First-principles data

PET-OMat-S (machine-learned potential) run on tantalum vanadium iridium oxide (TaVIr2O8) (Immm, #71), (001) in-plane biaxial strain of -1% finished: lowest zone-center optical phonon frequency (negative if imaginary) = 111.6 1/cm
GGA-PBEsol run on KYSeTe (R3m, #160) finished: lowest zone-center optical phonon frequency (negative if imaginary) = 96.94 1/cm, mean phonon thermal conductivity κph at a temperature of 300 K = 3.051 W/m-K, 300 K lattice thermal conductivity (LTC) transverse to the c axis = 3.674 W/m-K, lattice thermal conductivity parallel to c (300 K) = 1.805 W/m-K, orientation-averaged phonon thermal conductivity at 300 K for isotopically pure material = 3.112 W/m-K
r²SCAN run on Ca-La-In compound CaLaIn4 (Imm2, #44), uniaxial strain ∥ [100]: -2% finished: lowest zone-center optical phonon frequency (negative if imaginary) = 33.61 1/cm
r²SCAN run on Ca-Hg-Pb compound Ca2HgPb (Fm-3m, #225), keeping the Ca2HgGe lattice finished: lowest zone-center optical phonon frequency (negative if imaginary) = 65.82 1/cm
GGA-PBEsol run on rubidium yttrium scandium selenide (Rb2YScSe4) (P2/m, #10), uniaxial strain ∥ [001]: -1.2% finished: lowest zone-center optical phonon frequency (negative if imaginary) = 58.68 1/cm, mean high-frequency relative permittivity = 6.174, static refractive index n(0) averaged over directions = 2.485
HSE run on Ba-Au-Zn compound BaAuZn2 (R-3m, #166) finished: lowest zone-center optical phonon frequency (negative if imaginary) = 19.61 1/cm
SevenNet-0 (machine-learned potential) run on calcium nickel phosphide (Ca2NiP) (Amm2, #38) finished: lowest zone-center optical phonon frequency (negative if imaginary) = 131.6 1/cm
DFT-LDA run on potassium calcium iridium hydride (KCaIrH6) (F-43m, #216) finished: lowest zone-center optical phonon frequency (negative if imaginary) = 137.7 1/cm, mean high-frequency relative permittivity = 4.003, static refractive index n(0) averaged over directions = 2.001, double refraction (ne − no) = 0.000
r²SCAN run on iron cobalt germanide (Fe2Co3Ge) (P-3m1, #164), -3% [0001] uniaxial strain, lateral dimensions fixed finished: lowest zone-center optical phonon frequency (negative if imaginary) = 185.7 1/cm
HSE run on cesium thallium chloride (Cs2TlCl3) (Immm, #71), (001) in-plane biaxial strain of +1.5% finished: lowest zone-center optical phonon frequency (negative if imaginary) = -51.87 1/cm
GGA-PBEsol run on V2GeN (P63/mmc) finished: lowest zone-center optical phonon frequency (negative if imaginary) = 106.8 1/cm
optB88-vdW run on stannic selenide (R-3m, #166) finished: lowest zone-center optical phonon frequency (negative if imaginary) = 98.57 1/cm
PET-OMat-S+D3(BJ) (machine-learned potential) run on diphosphorus trisulfide (Pnma, #62) finished: lowest zone-center optical phonon frequency (negative if imaginary) = -59.12 1/cm
MACE-MPA-0 (machine-learned potential) run on Ag-Au compound Ag2Au (I4/mmm, #139), (001) in-plane biaxial strain of +1% finished: lowest zone-center optical phonon frequency (negative if imaginary) = 73.23 1/cm
r²SCAN run on B4NP2As (Pm, #6) finished: lowest zone-center optical phonon frequency (negative if imaginary) = 127.7 1/cm
PET-OMAD-S (machine-learned potential) run on lead tin selenide (PbSnSe2) (P4/mmm, #123), (001) in-plane biaxial strain of +1.6% finished: lowest zone-center optical phonon frequency (negative if imaginary) = -55.75 1/cm
HSE run on GaAl3AsBi3 (P3m1, #156) finished: lowest zone-center optical phonon frequency (negative if imaginary) = 31.33 1/cm
r²SCAN run on ordered Ga0.5Al0.5N (P4/mmm, #123) finished: lowest zone-center optical phonon frequency (negative if imaginary) = 237.9 1/cm
r²SCAN run on TaSnSe2 (P-6m2), -1.5% uniaxial strain along [1-100] finished: lowest zone-center optical phonon frequency (negative if imaginary) = 32.01 1/cm
PET-MAD-S 1.6 (machine-learned potential) run on Zn-Cu-Ag compound ZnCuAg4 (C2/m, #12) finished: lowest zone-center optical phonon frequency (negative if imaginary) = 50.45 1/cm
GGA-PBEsol run on Ge2Sn4Se5Te (P3m1, #156), (11-20) in-plane biaxial strain of -1.5% finished: lowest zone-center optical phonon frequency (negative if imaginary) = 12.01 1/cm
rVV10 run on ZrW2S5Se (Cm), at 4.5 GPa finished: lowest zone-center optical phonon frequency (negative if imaginary) = 46.77 1/cm
PET-OMat-S (machine-learned potential) run on Ba2Te2SeS (P1, #1), (001) plane strained biaxially by +2.4%, remaining dimensions unchanged finished: lowest zone-center optical phonon frequency (negative if imaginary) = 23.02 1/cm
PET-OMAD-S+D3(BJ) (machine-learned potential) run on MgGa2S2Te2 (C2, #5) finished: lowest zone-center optical phonon frequency (negative if imaginary) = 60.68 1/cm
GGA-PBEsol run on 2H-gallium monophosphide finished: lowest zone-center optical phonon frequency (negative if imaginary) = 73.61 1/cm
PET-OMAD-S (machine-learned potential) run on Ba2YSbO6 (Fm-3m, #225), keeping the Ba2ScSbO6 lattice finished: lowest zone-center optical phonon frequency (negative if imaginary) = -74.55 1/cm
GFN1-xTB (tight binding) run on PbTe (P63/mmc), +1.6% uniaxial strain along [11-20] finished: lowest zone-center optical phonon frequency (negative if imaginary) = 57.06 1/cm
r²SCAN run on Cd2Hg2SSe3 (P3m1, #156) finished: lowest zone-center optical phonon frequency (negative if imaginary) = 19.93 1/cm
PET-MAD-S 1.6 (machine-learned potential) run on strontium scandium fluoride (SrScF5) (P-1, #2) finished: lowest zone-center optical phonon frequency (negative if imaginary) = -133.8 1/cm
PET-OMat-S (machine-learned potential) run on strontium calcium scandium oxide (SrCaSc4O8) (F-43m, #216), (110) plane strained biaxially by +2.25%, remaining dimensions unchanged finished: lowest zone-center optical phonon frequency (negative if imaginary) = 134.4 1/cm
MACE-MPA-0 (machine-learned potential) run on AgCuMgSnTe4 (I-4, #82), uniaxial strain ∥ [001]: +1% finished: lowest zone-center optical phonon frequency (negative if imaginary) = 38.76 1/cm
GGA-PBEsol run on barium strontium hafnium selenide (BaSrHf3Se8) (Cm, #8) finished: lowest zone-center optical phonon frequency (negative if imaginary) = 47.30 1/cm